compound; case; functional; remark; silicon doping energy ΔE for film + SiO2 (α-cristobalite) → doped film + HfO2 (monoclinic) [eV per Si]; vacuum-level offset relative to its undoped value (high-E_vac face minus low-E_vac face, labelled prior to doping) [eV]
a free-standing (101) film of 6 cation layers cut from tetragonal (P42/nmc) Hf0.5Zr0.5O2; indexed on a 3.6 × 3.6 × 5.2 Å cell, Hf and Zr in alternate planes, 1×2 cell, bare, doped with 1 Si for Hf per 90 Å² cell, dopants in the second cation layer at the face with the lower vacuum level before doping; r2SCAN+rVV10; not checked against measurements; 0.541; 0.19